DFT (r2SCAN) gives the (101) surface of Hf8Ni4N [Imma] (no spin) a surface energy of 2.23 J/m2.